Simulation summary

Compound	Symmetry	System	Theory	Remark	Result	observed
Au	-	-	r2SCAN+SOC	not checked against measurements	e-ph coupling constant 0.227; transport EPC constant λtr 0.225; ω_log 8.40 meV	electron–phonon coupling constant 0.13 (femtosecond pump-probe reflectivity)
neutral P atom interacting with a neutral Ni atom in vacuum	-	lowest of the calculated electronic states	scalar-relativistic r2SCAN	-	splitting between the two lowest-energy electron configurations found (R = 1.3 Å) 0.23 eV; splitting between the two lowest-energy electron configurations found (R = 1.4 Å) 0.02 eV; splitting between the two lowest-energy electron configurations found (R = 1.5 Å) 0.17 eV; splitting between the two lowest-energy electron configurations found (R = 1.6 Å) 0.24 eV; splitting between the two lowest-energy electron configurations found (R = 1.8 Å) 0.16 eV	-
cubic intermetallic Li₂PdGa	F4̄3m	r2SCAN-optimized geometry	DFT-PBEsol	-	Fermi velocity averaged over the Fermi surface 9.22 ×10⁵ m/s	-
the aqueous reaction H3PO4 + H6N2O2Si2 (SMILES O[Si]1(O)N[SiH2]N1) → Si(OH)2(NHSiH2NH2)(OP(O)(OH)2)	-	undissociated molecules at 1 mol/L in pure water, no explicit solvent	PBE0-D3(BJ)/SMD//B3LYP-D4	checked against only a few measurements	Gibbs free energy of reaction at 25 °C -123.4 kJ/mol	-
gas-phase EI fragmentation MoFCl₄ + e⁻ → [MoFCl₃]⁺ + Cl + 2e⁻	-	-	B2GP-PLYP-D3(BJ)//ωB97X-D3(BJ)	not checked against measurements	reaction threshold energy from thermochemistry at 0 K 11.00 eV	-
the aqueous conversion of [ReO3Cl(OH)(H2O)]⁻ (distorted octahedral, singlet) to [ReO3Cl(OH)]⁻ (trigonal bipyramidal, singlet)	-	balanced by liquid water	LC-ωPBE-D3(BJ)/SMD//B3LYP-D4 with no outer waters	not checked against measurements	standard Gibbs free energy change at 25 °C -21.8 kJ/mol	-
amorphous HfO₂ with 6.7 OH per 100 Å² of surface	-	SiH4 adsorbed, cell footprint 1.19 nm²	transition-state theory on ωB97M-V//r2SCAN+rVV10	not checked against measurements; one patch of a glass that a learned potential made	Arrhenius desorption activation energy of the intact molecule at 250 °C 0.34 eV; log10 of the molecular desorption rate constant in s⁻¹ at 150 °C 10.2; log10 of the molecular desorption rate constant in s⁻¹ at 250 °C 11.0; log10 of the molecular desorption rate constant in s⁻¹ at 350 °C 11.5; log10 of the molecular desorption rate constant in s⁻¹ at 450 °C 11.9	-
bare Co(0001)	-	MoO2Br2 adsorbed, 0.84 nm² cell	transition-state theory on r2SCAN+rVV10	the adsorbed molecule has a nearly broken bond	Arrhenius desorption activation energy of the intact molecule at 250 °C 3.02 eV; base-10 logarithm of the Arrhenius A factor for non-dissociative desorption in s⁻¹ at 250 °C 17.4; log10 of the molecular desorption rate constant in s⁻¹ at 150 °C -18.6; log10 of the molecular desorption rate constant in s⁻¹ at 250 °C -11.7; log10 of the molecular desorption rate constant in s⁻¹ at 350 °C -7.0; log10 of the molecular desorption rate constant in s⁻¹ at 450 °C -3.7	-
4H-SiC	P63mc	Si on C's site next to interstitial H, 4H polytype, charge +1, Cs symmetry, atom: the defect's H, with 3 Si as neighbours	DFT-r2SCAN	-	Einstein wavenumber ν̃_E in the stiffest direction with the remaining atoms held fixed 2149 cm^-1; Einstein wavenumber along the intermediate principal axis (all other atoms fixed) 968 cm^-1; Einstein wavenumber along the softest principal axis (all other atoms fixed) 658 cm^-1	-
Si_3≡C• defect near the interface of SiO₂ on the polar faces of 4H-SiC	-	0.8 Å into the 4H-SiC from interface 2, the C face, (000-1), of 4H-SiC against SiO2, total charge 0, reaction: C• + HF → C-F + H	r2SCAN + transition-state theory with a kT/h prefactor	one path at one site in one model; not checked against measurements	log10 of the zero-point-energy-corrected forward reaction frequency in Hz (s⁻¹) at 125 °C -24.3; log10 of the zero-point-energy-corrected forward reaction frequency in Hz (s⁻¹) at 400 °C -8.9; log10 of the reverse-reaction rate per second with zero-point vibrational energy correction, 125 °C 5.1; log10 of the reverse-reaction rate per second with zero-point vibrational energy correction, 400 °C 8.5	-
gaseous tris(dimethylamido)(isopropyl)tin (Sn(iPr)(NMe2)3)	-	Sn atom (bonded to 3 N and C), isolated molecule	r2SCAN on r2SCAN+rVV10 geometries	-	Q_Bader of Sn (ground state) 1.92 e; Bader charge on Sn in the core-hole state, including the charge of the hole 2.09 e	-
neutral Y atom interacting with a neutral Bi atom in vacuum	-	lowest electronic state found, unrestricted calculation	scalar-relativistic r2SCAN	-	excess of α over β electrons at an interatomic distance of 0.35 Å 0.00; excess of α over β electrons at an interatomic distance of 0.4 Å 2; excess of α over β electrons at an interatomic distance of 0.45 Å 6; excess of α over β electrons at an interatomic distance of 0.5 Å 4; excess of α over β electrons at an interatomic distance of 0.6 Å 2; excess of α over β electrons at an interatomic distance of 0.7 Å 2	-
gas-phase dissociation AgMe⁻ → Ag⁻ + CH3	-	-	ωB97M-V//ωB97X-D3(BJ)	not checked against measurements	reaction energy for dissociation at 0 K 1.22 eV	-
electron-impact ion-pair formation from gas-phase CF₃CH=CHF giving CF₃CHCH⁺ and F⁻	-	parent molecule: (E)-1,3,3,3-tetrafluoropropene	CCSD(T)//ωB97X-D3(BJ)	not checked against measurements	reaction threshold energy from thermochemistry at 0 K 11.25 eV	-
surface decomposition of HCO* to CO* + H* on the Si termination of NiSi₂(111)	-	-	harmonic transition-state theory on r2SCAN+rVV10//rev-vdW-DF2	the same calculation in rev-vdW-DF2 missed its lab check on barriers	log10 k_fwd (s⁻¹) at 200 °C 5.7; log10 k_fwd (s⁻¹) at 300 °C 7.3; log10 k_fwd (s⁻¹) at 400 °C 8.4; log10 kb (s⁻¹ per site, unit coverages) at 300 °C 8.6	-
amorphous InGaZnO4 of low density (5.53 g/cm³)	-	In atom (bonded to 5 O at 2.04 to 2.28 Å), defect-free, quenched sample 8	LAK on r2SCAN geometries	such values missed their lab check, which had only other elements; a learned potential made the glass	QCC C_Q for In-115 301 MHz	-